With hybrid DFT (HSE06), we obtain for V_O with added S near the a-SiO2/a-InGaZnO4 interface (model 2) (d_int = 3.2 Å (in a-InGaZnO4, from interface #1)) (remark: one site in one model; a nearby site is lower; a lower state of another sort isn't counted; a lower structure may be missing; not checked against measurements) a passivation reaction energy (negative if exothermic) exchanging atoms with orthorhombic S8 (Fermi level at mid-gap of amorphous InGaZnO4) of -0.14 eV and a ΔE_rxn for passivation from H2S releasing H2 (exothermic negative), at mid-gap E_F of amorphous InGaZnO4 of 0.28 eV.